Computed values

DD-r2SCANH with spin-orbit coupling predicts that Mg₃In₂Se₆ [R3̄m, no. 166] has a calculated bandgap energy of 1.90 eV.
revTPSS predicts that Hf₃Ge [P4₂/n, no. 86] has a ΔHf of -0.56 eV atom⁻¹.
r2SCAN meta-GGA gives MnN [F4̄3m, no. 216] a ΔHf of -0.44 eV atom⁻¹.
r2SCAN+D4 gives Ge₄Se₉ [Pca2₁, no. 29] a ρ_calc of 4.31 g/cc and an E_compound − E_competing phases of 4 meV atom⁻¹.
r2SCAN meta-GGA predicts that ScTi₂N₃ [P3̄m1, no. 164] has a ΔHf of -2.01 eV atom⁻¹.
r2SCAN meta-GGA gives PtBe₈Ge₇As₁₆ [I4̄, no. 82] a ρ_calc of 5.19 g/cc, an E_compound − E_competing phases of 66 meV atom⁻¹, a cohesive energy (E_coh) of 3.61 eV atom⁻¹ and a total DOS at the Fermi energy of 0.08 per eV per atom.
r2SCAN+U gives Ca₇CuNi₁₂O₃₂ [Cm, no. 8] a ρ_calc of 4.57 g/cc and an E_compound − E_competing phases of 53 meV atom⁻¹.
DFT (PBEsol) gives the (211) surface of Sr3Au4Al4 [I-43m] a surface energy of 0.94 J/m2.
r2SCAN meta-GGA gives zinc-blende InAs [F4̄3m, no. 216] a r2SCAN high-frequency relative permittivity of 13.79. As measured, it has an electronic permittivity of 11.8 (300 K).
r2SCAN+rVV10 gives Sc₂GeTe₄ [R3̄m, no. 166] a modulus of rigidity (G) of 21 GPa and an E of 53 GPa.
r2SCAN meta-GGA predicts that C40 WSi₂ has an elongation of the equilibrium morphology of 1, a flatness of the equilibrium crystal shape of 1.05, a dominant facet family's share of the equilibrium crystal shape (ECS) area of 33 %, a ⟨γ⟩_Wulff of 2.043 J/m2, a ΔEf (5 nm particle) of -0.029 eV atom⁻¹ and a sphericity of the equilibrium crystal shape of 0.97.
DFT-LDA predicts that Hf₂GeN [P6₃/mmc, no. 194] (compare: mixture) has a V0 (LDA) of 14.54 A^3/atom and an E_f (LDA) of -1.357 eV atom⁻¹.
BEEF-vdW, on RPBE's structures predicts that Ru₅Ir(0001) surface [P6̄2m, no. 189] has an adsorption energy ΔE_H calculated with the BEEF-vdW functional of -0.47 eV, an adsorption energy ΔE_S calculated with the BEEF-vdW functional of -2.58 eV and a difference in adsorption energies ΔE_ads(H) − ΔE_ads(S) at the BEEF-vdW level of 2.11 eV.
r2SCAN meta-GGA gives the (11-22) surface of Sc2MnNi3 [P63/mmc] a WF of 3.70 eV.
G₀W₀@r2SCAN gives ZnAl2Te4 [I-4] (atoms: as cut, against: ZnTe) a calculated Eg (G0W0) of 2.96 eV.
r2SCAN meta-GGA gives Sr₅Sn₂Bi(102) surface [I4/mcm, no. 140] a surface energy of 0.61 J/m2.
the study of a defect (r2SCAN+rVV10, against HSE06's band edges) gives Agᵢ in InGeSe₃ [P3̄1m, no. 162] a mid-gap defect formation energy in the most favourable chemical-potential limit of 0.11 eV and a formation energy of the interstitial with the Fermi level at midgap, referenced to the pure element of 0.11 eV.
HSE06 hybrid DFT predicts that Ag₂ZnSiSe₄ [I4̄, no. 82] has a calculated bandgap energy of 2.01 eV.
r2SCAN meta-GGA gives Nb3Al2C [P4132] an average volume per atom of 14.9 A^3/atom.
DFT (PBEsol) gives Nb₂CP MAX phase a ΔHf of -0.89 eV atom⁻¹.
HSE06 hybrid DFT gives Sc6VO12 [R-3] a calculated bandgap energy of 0.00 eV.
an estimate of Ce³⁺'s light (r2SCAN+U ΔSCF and a learned potential's force constants, scaled to measurement) gives LiSr₂O₂Cl [R3̄m, no. 166] a predicted energy of the 5d–4f luminescence of Ce³⁺ of 1.42 eV.
r2SCAN meta-GGA gives Zr₂₇Ti₂₆WC₅₄ [P1̄, no. 2] a net magnetic moment μ of 0.00 μB per atom.
r2SCAN meta-GGA gives ordered Ba₀.₂₅Sr₁.₇₅MnGe₂OS₆ [Cm, no. 8] a ΔHf of -1.47 eV atom⁻¹.
a hydrogen-like model (on r2SCAN's band mass) predicts that interstitial Be in SrCa3O4 [Pm-3m] (remark: a hydrogen-like estimate) has an EC − ED of 0.03 eV and a distance of the deepest charge transition level from the closer band edge of 0.11 eV.
r2SCAN+U gives CuNbO₃F(110) surface [P1̄, no. 2] a surface energy of 0.53 J/m2.
r2SCAN+rVV10 predicts that CrTiTe₄ [C2/m, no. 12] has a ΔHf of -0.59 eV atom⁻¹.
HSE06 hybrid DFT predicts that TlIn7(AsF6)8 [R-3] has a calculated bandgap energy of 4.74 eV.
r2SCAN meta-GGA gives ferroelectric orthorhombic HfO₂(100) surface a surface energy of 1.70 J/m2.
HSE06 hybrid DFT predicts that GaOF [Pnma, no. 62] has a calculated bandgap energy of 5.01 eV.
HSE06 with spin-orbit coupling where it matters, at 300 K predicts that YCu₃Te₃ [R3̄, no. 148] has a valence-band DOS effective mass md* from HSE06 of 0.28 m0.
r2SCAN meta-GGA gives Zr₅Al₃(101) surface [I4/mcm, no. 140] a r²SCAN ΔE_ads(F) of -2.962 eV.